Calculated properties

DFT-r2SCAN run on petzite Ag3AuTe2 finished: G = 12 GPa, Young's modulus (Y) = 32 GPa
DFT-r2SCAN run on hexagonal RbYTe2 [P63/mmc] finished: G = 18 GPa, Young's modulus (Y) = 45 GPa
DFT-r2SCAN run on orthorhombic TaRh6In5 [Cmmm] finished: G = 69 GPa, Young's modulus (Y) = 184 GPa
DFT-r2SCAN run on rhombohedral TbCuO2 [R-3m] finished: G = 35 GPa, Young's modulus (Y) = 97 GPa
DFT-r2SCAN run on orthorhombic K2Au3 [Immm] finished: G = 17 GPa, Young's modulus (Y) = 44 GPa
DFT-r2SCAN run on Cs2PbO3 [Cmcm] finished: G = 13 GPa, Young's modulus (Y) = 34 GPa
DFT-r2SCAN run on rhombohedral La3O3Se [R-3] finished: G = 43 GPa, Young's modulus (Y) = 111 GPa
DFT-r2SCAN run on cubic Cu16Zn6Si7 [Fm-3m] finished: G = 52 GPa, Young's modulus (Y) = 137 GPa
r2SCAN+rVV10 run on monoclinic Cu2HgGeTe3Se [Cm] finished: G = 23 GPa, Young's modulus (Y) = 60 GPa
r2SCAN+rVV10 run on trigonal C5N6 [P3221] finished: G = 4 GPa, Young's modulus (Y) = 11 GPa
DFT-r2SCAN run on tetragonal Sc3TaRu4 [I4/mmm] finished: G = 88 GPa, Young's modulus (Y) = 226 GPa
r2SCAN+rVV10 run on tetragonal Cu4CdZnSn2S8 [P-42m] finished: G = 27 GPa, Young's modulus (Y) = 74 GPa
r2SCAN+U run on GaCrO3 [C2/c] finished: G = 60 GPa, Young's modulus (Y) = 161 GPa
DFT-r2SCAN run on rhombohedral NiCoO3 [R-3] finished: G = 112 GPa, Young's modulus (Y) = 290 GPa
r2SCAN+rVV10 run on hexagonal Au4InSb3 [P-6m2] finished: G = 22 GPa, Young's modulus (Y) = 61 GPa
DFT-r2SCAN run on monoclinic Li2Cd2O3 [C2/m] finished: G = 40 GPa, Young's modulus (Y) = 102 GPa
DFT-r2SCAN run on NbCuSi [Pnma] finished: G = 104 GPa, Young's modulus (Y) = 266 GPa
r2SCAN+U run on Ni2GeO4 [Pnma] finished: G = 72 GPa, Young's modulus (Y) = 186 GPa
r2SCAN+rVV10 run on tetragonal CaIrSn [P4/nmm] finished: G = 40 GPa, Young's modulus (Y) = 102 GPa
DFT-r2SCAN run on Li3LuCl6 [C2] finished: G = 13 GPa, Young's modulus (Y) = 32 GPa
DFT-r2SCAN run on hexagonal Ca2RuGa3 [P63/mmc] finished: G = 48 GPa, Young's modulus (Y) = 118 GPa
r2SCAN+U run on mullite-type Bi2Fe2Ga2O9 finished: G = 53 GPa, Young's modulus (Y) = 134 GPa
DFT-r2SCAN run on Heusler ScAu2In finished: G = 25 GPa, Young's modulus (Y) = 71 GPa
DFT-r2SCAN run on orthorhombic Ta3GaC [Cmcm] finished: G = 105 GPa, Young's modulus (Y) = 274 GPa